Calculated properties

amorphous HfO2 with 6.7 F atoms/nm², surface F atom (bonded to 2 Hf; 1.6 Å below the surface's top heavy atom; one of 7 alike)
functional: r2SCAN on r2SCAN+rVV10 geometries
remark: one small patch, and a learned potential made the glass; the surface is metastable, as it has a lower form
initial-state Bader charge of F (no core hole): -0.74 e
F Bader charge (core-hole state, incl. hole charge): 0.00 e
range of initial-state F 1s core-level shifts among like atoms (max − min): 1.05 eV

a single Co adatom on Co(0001) with Zn in a quarter of its top layer
functional: RPBE
remark: the added element's arrangement is assumed
closest Co separation at the energetically most favourable adsorption site: 2.28 Å
height above the topmost atom of the clean surface at the most stable adsorption site: 1.32 Å
Bader charge at the preferred adsorption site: 0.03 e
abs(ms) of the adatom from Hirshfeld partitioning, lowest-energy adsorption site: 2.16 μB

clean (0001) facet of Ru, bis(cyclopentadienyl)ruthenium adsorbed on a full inhibitor layer of trimethoxy(propyl)silane (bound by Si(nPr)(OMe)3 → SiC6H15O3* + ½ H2; 1.9 per nm²), cell footprint 1.57 nm²
functional: transition-state theory on rev-vdW-DF2//r2SCAN+rVV10
remark: not checked against measurements; with estimated vibrations
Arrhenius activation energy of molecular desorption at 250 °C: 0.51 eV
log10[k_des,mol (s⁻¹)] at 150 °C: 10.2
log10[k_des,mol (s⁻¹)] at 250 °C: 11.4
log10[k_des,mol (s⁻¹)] at 350 °C: 12.2

isolated slab with 6 metal-atom layers built from bulk ferroelectric Pca21 ZrO2 in the (001) orientation, polar along c, each face carrying 4 H2O per 27 Å² cell, with 1 H⁺ fewer on the positive face and 1 more on the negative face
functional: r2SCAN+rVV10
remark: not checked against measurements; some molecules are loosely bound and turn easily; sensitive to the arrangement of H; the k-mesh can miss a band edge
IE (positive polar face): 6.58 eV
IP on the negative side of the polarization: 6.80 eV
depth of the conduction band minimum below the vacuum level of the positive polar face: 2.15 eV
electron affinity of the negative polar surface: 2.37 eV
calculated bandgap (counting any surface states): 4.43 eV

wurtzite GaN co-doped with Li (12.5% of cation sites) and Nb (12.5% of cation sites), zero external stress, single Ga36Li6Nb6N48 SQS cell, lowest-lying free (unconstrained) switching path found, 48-f.u. cell
functional: PBEsol
remark: not checked against measurements; the saddle is unconfirmed
ferroelectric switching barrier: 63.3 meV per formula unit

amorphous SiO2 surface with an OH density of 4.1 nm⁻², MoO2Cl2 adsorbed on a full inhibitor layer of 1,2,4-triazole (bound by triazole + OH* → C2H2N3* + H2O; 3.4 per nm²), less one molecule per cell,, cell footprint 1.45 nm²
functional: rev-vdW-DF2//r2SCAN+rVV10
remark: not checked against measurements; one patch of a glass that a learned potential made; the slab has a lower form
molecular ΔE_ads (negative for binding): -0.92 eV

the gas-phase dissociative electron attachment e⁻ + NbH5 → NbH4⁻ + H
functional: ωB97M-V//ωB97X-D3(BJ)
remark: not checked against measurements
0 K thermochemical limit for the reaction: 0.57 eV

amorphous indium gallium zinc oxide with an atomic ratio of In:Ga:Zn = 3:1:2, In atom (bonded to 5 O; to 6 O without the defect; 2.60 Å from the defect) at an O vacancy (charge +2; the missing O was bonded to 1 In, 1 Ga and 2 Zn; nearest metals Zn at 2.0 Å, Zn at 2.3 Å, In at 2.6 Å, Ga at 2.6 Å and In at 3.3 Å)
functional: HSE06 on r2SCAN geometries
remark: such values missed their lab check, which had only other elements; a learned potential made the glass
¹¹⁵In quadrupolar coupling constant C_Q: 353 MHz

gaseous HfCp, name: (cyclopentadienyl)hafnium
functional: PBE0-D3(BJ)//ωB97X-D3(BJ)
remark: not checked against measurements; more diffuse functions might bind the anion more
adiabatic electron affinity: 0.49 eV
VDE of the anion: 0.45 eV

SiHBr3/TiSi(210) (Si termination, lattice parameters b < c < a)
functional: detailed balance with unit sticking on RPBE//rev-vdW-DF2
remark: the same calculation in rev-vdW-DF2 missed its lab check on binding energies; some starts fell apart, so it may be short-lived
desorption rate constant at 200 °C, log10(k/s⁻¹): 12.5
desorption rate constant at 300 °C, log10(k/s⁻¹): 13.2
desorption rate constant at 400 °C, log10(k/s⁻¹): 13.7

gaseous RuOI, name: iodooxoruthenium
functional: ωB97M-V//ωB97X-D3(BJ)
remark: a ground state's spin is unsure; spin-contaminated; lacks the spin-orbit correction
energy change on structural relaxation of the cation after vertical ionization: -0.33 eV

IGZO (space group P2/m), (H_i + O_i) complex, ordered cation arrangement, net magnetization 1 μB (q = +2), 0 μB (q = +1), local-minimum rather than ground-state structure for q = +1
functional: HSE06
remark: the pair isn't bound at some charges; such energies were too low in their lab check
vertical photoluminescence energy for electron capture at charge +2: 0.94 eV
vertical photoionisation energy for hole release from charge state +2: 2.08 eV

4H-SiC(0001), with one H on each top Si atom, after replacing 12.2 H per nm² by F, removal of one surface atom as CF4(g), simulation cell with a 0.98 nm² cross-section parallel to the surface
functional: RPBE//r2SCAN+rVV10
remark: not checked against measurements; a rebuilt layer, which a real surface needn't reach; an upper bound; on the hexagonally stacked one of this polytype's two terraces
energy required for removal at the least strongly held site found, any ligands being taken from the surface: 12.88 eV

an isolated pair of neutral N and Bi atoms, lowest electronic state found, head-on collision, by centre-of-mass energy
functional: scalar-relativistic r2SCAN
remark: not checked against measurements; lacks spin-orbit coupling, which matters here
internuclear separation at closest approach for E = 1 eV: 1.560 Å
internuclear separation at closest approach for E = 3 eV: 1.501 Å
internuclear separation at closest approach for E = 10 eV: 1.372 Å
internuclear separation at closest approach for E = 30 eV: 1.194 Å
internuclear separation at closest approach for E = 100 eV: 0.944 Å
internuclear separation at closest approach for E = 300 eV: 0.711 Å

the gas-phase dissociative electron attachment e⁻ + Se(OH)(OMe) → Se(OMe)⁻ + OH
functional: ωB97M-V//ωB97X-D3(BJ)
remark: not checked against measurements
0 K thermochemical limit for the reaction: 1.03 eV

interstitial H in amorphous In-Ga-Zn oxide (In:Ga:Zn = 4:1:1), 174-atom sample no. 2
functional: r2SCAN + transition-state theory
remark: a learned potential made the glass; the activation energy is too high, to judge by measurements
log₁₀ Dq (cm² s⁻¹), q = +1, at 100 °C: -16.4
log₁₀ Dq (cm² s⁻¹), q = +1, at 200 °C: -13.5
log₁₀ Dq (cm² s⁻¹), q = +1, at 300 °C: -11.6
log₁₀ Dq (cm² s⁻¹), q = +1, at 400 °C: -10.3

individual Sb atom on a free-standing 1H-MoS2 monolayer in which O occupies one S site of the upper S plane, relaxed adsorption geometry, approach from above
functional: r2SCAN+rVV10
remark: this method missed its lab check
atom height above the monolayer mid-plane: 3.98 Å

homogeneous gas-phase protolytic reaction between SiH2Cl2 and N2H4 producing SiHCl2NHNH2 and H2
functional: PBE0-D3(BJ)//ωB97X-D3(BJ)
ΔrH(298 K): -60.8 kJ mol⁻¹

NH3 adsorbed at the bare (110) facet of RuAl, molecular adsorption, coverage 1.00 nm⁻²
functional: RPBE
min. d(N–Ru), adsorbate N to surface Ru: 2.28 Å

antiferrodistortive STO, Al_Ti center, charge +1, spin 1, about C1 symmetry, nucleus: Sr with 12 O at 2.66 to 2.86 Å, 2.84 Å from the atom with the most spin
functional: DD-PBE0 on HSE06 geometries
remark: some of the distortion may be the host's own
CQ(⁸⁷Sr): 11.4 MHz
integrated spin magnetization in the atom's Voronoi volume: -0.005 electrons

amorphous indium gallium zinc oxide with an atomic ratio of In:Ga:Zn = 5:1:6, O atom (bonded to 2 In and 1 Zn; to 2 In and 2 Zn without the defect; 3.75 Å from the defect) at an O vacancy holding one H (charge +1; as H on metal; the missing O was bonded to 2 In and 2 Zn; nearest metals Zn at 2.0 Å, In at 2.2 Å, Zn at 2.2 Å, In at 2.3 Å and Ga at 3.7 Å)
functional: r2SCAN
remark: not checked against measurements; a learned potential made the glass; without the cell's charged background, about 0.2 eV higher per unit of positive charge; with the core hole its sign may differ
initial-state chemical shift of the O 1s binding energy from its mean in the defect-free film: -0.04 eV
O 1s BE shift (initial state only, same atom, defective minus pristine): 0.11 eV

reaction MoCp(CO)2(NO)(g) + 3 O2(g) → Mo(s) + 3 CO2(g) + HCN(g) + 3 CO(g) + 2 H2(g)
functional: r2SCAN+rVV10//rev-vdW-DF2
remark: this method missed its lab check, putting depositions too far uphill
electronic energy of reaction: -8.57 eV
reaction free energy ΔG(T = 200 °C, pi = 1 bar for each gas): -12.35 eV
reaction free energy ΔG(T = 300 °C, pi = 1 bar for each gas): -13.03 eV
reaction free energy ΔG(T = 400 °C, pi = 1 bar for each gas): -13.71 eV

amorphous phase of TiSi2O6, reaction Ti-O + H2O → Ti-OH + H-O of one molecule with one Ti-O bond, single typical site, bond length 1.79 Å, target Ti coordination: 4 O, leaving O coordination: 1 Si and 1 Ti, angle to the bond at O: 165°
functional: transition-state theory on r2SCAN+rVV10
remark: not checked against measurements; a learned potential made the glass; other bonds change too; the attacked bond doesn't fully break; no tunnelling or back reaction
log10(A/s⁻¹) at 25 °C (ZPE term included in A): 13.5
log10(A/s⁻¹) at 400 °C (ZPE term included in A): 13.1
log10(A/s⁻¹) at 900 °C (ZPE term included in A): 13.0

uncovered (111) face of copper, Mg atom (bonded to 4 C, and to 4 Cu of the surface) of intact adsorbed MgCp2, coverage = 1.14/nm2
functional: RPBE ΔSCF on r2SCAN+rVV10 geometries
remark: not checked against measurements; partly dissociated, with a bond stretched by over 18%; at best metastable, as a reacted form is lower
core-level Mg 2p3/2 binding-energy shift (relative to Mg bonded to 10 C in gaseous MgCp2, after adding the adsorbate-free surface's work function): -1.90 eV

amorphous phase of Nb2O5, one H2 molecule, TS geometry at one supercell's bottleneck, ringed by 6 Nb and 6 O atoms and centred 1.95 Å from the nearest atom of the empty host, with a closest H–O contact of 1.93 Å
functional: r2SCAN+rVV10
remark: a learned potential made the glass
atoms-in-molecules (AIM) net molecular charge: 0.00 e
guest molecule bond length: 0.748 Å
max. glass-atom displacement: 0.44 Å
E_strain (glass): 0.36 eV

beta-silicon nitride (space group P6_3/m), As_N center, on N bonded to 3 Si at 1.73 Å on average, magnetization 1 μB per cell at charge +1 and 0 μB per cell at charge 0, not the lowest-energy form at charge 0
functional: r2SCAN
remark: one charge is never the lowest (negative U); such values missed their lab check
lattice relaxation energy in charge state +1, starting from the relaxed structure of charge state 0: 0.72 eV
Huang–Rhys factor S for relaxation in charge state +1 from the geometry of charge state 0: 9.7
effective phonon energy at charge +1, +1/0 configuration coordinate: 64 meV
lattice relaxation energy in charge state 0, starting from the relaxed structure of charge state +1: 0.78 eV
Huang–Rhys factor S for relaxation in charge state 0 from the geometry of charge state +1: 10
effective phonon energy at charge 0, +1/0 configuration coordinate: 67 meV

4-layer stack of InSe in AbbA BaaB AccA CaaC stacking, sites labeled bottom to top, uppercase for anions and lowercase for cations
functional: rev-vdW-DF2
remark: not checked against measurements
V_2 − V_1 (mean electrostatic potential at each layer's atoms, layers numbered from the bottom): 22.5 mV
V_3 − V_2 (mean electrostatic potential at each layer's atoms, layers numbered from the bottom): -9.3 mV
V_4 − V_3 (mean electrostatic potential at each layer's atoms, layers numbered from the bottom): -19.5 mV

aqueous oxidation of the Si-As bond of SiH2(OH)-AsH2 (a cluster model of arsenic-doped silicon) by H2O2, microsolvated by 3 additional H2O, c(etchant) = 1 mol/L, oxidation in multiple steps
functional: r2SCAN-D4/SMD//B3LYP-D4
remark: this method missed its lab check
overall free-energy barrier ΔG‡ (25 °C, largest climb from the reactants or any earlier minimum): 55.5 kJ mol⁻¹
log10 of the Eyring rate constant per bond (s⁻¹) at 25 °C and 1 M etchant: 3.1

gas-phase dissociative electron attachment e⁻ + tBu-amd → (CH3)2CNC(CH3)NC(CH3)3⁻ + CH3, parent molecule: the neutral radical of the N,N'-di-tert-butylacetamidinato ligand
functional: r2SCAN-D4//ωB97X-D3(BJ)
remark: not checked against measurements
0 K thermochemical limit for the reaction: 0.67 eV

NiAl(110) (clean surface), Cl atom (in ClSn; bonded to Sn, and to Al of the surface) of reacted SnCl4 (split into Cl3Sn (on Al and Ni) and Cl (on Al and Ni)), coverage = 1.08/nm2
functional: PBEsol ΔSCF on r2SCAN+rVV10 geometries
remark: not checked against measurements; other products may be lower
ΔEB(Cl 2p3/2) relative to Sn-bonded Cl in SnCl4 gas with the surface's pre-adsorption work function added: -2.99 eV

isolated neutral P–Cr atom pair, μ < 0 if Cr is δ−, lowest-energy electronic solution found
functional: scalar-relativistic r2SCAN
μ(R = 1.1 Å): 2.11 D
μ(R = 1.2 Å): -0.51 D
μ(R = 1.3 Å): 0.51 D
μ(R = 1.4 Å): 1.25 D
μ(R = 1.5 Å): 1.91 D
μ(R = 1.6 Å): 2.44 D

isolated neutral Sc–Rh atom pair, lowest electronic state found, unrestricted calculation
functional: scalar-relativistic r2SCAN
number of spin-up minus spin-down electrons with the atoms 1.4 Å apart: 0.00
number of spin-up minus spin-down electrons with the atoms 1.5 Å apart: 0.00
number of spin-up minus spin-down electrons with the atoms 1.6 Å apart: 0.00
number of spin-up minus spin-down electrons with the atoms 1.8 Å apart: 0.00